DFT results

Q: What does Boltzmann equation in r²SCAN give for Y4Al2O (space group I4/mmm)?
A: The mean relative phonon linewidth at 600 K (BTE, r2SCAN) is 15.90 %.